crystal; theory; remark; segregation energy relative to the most stable site in bulk Mo (negative = favourable) [eV]
Si diffusion along the Σ11 (113)[1-10] symmetric tilt grain boundary in bcc Mo; RPBE; the same calculation in r2SCAN missed its lab check; -1.26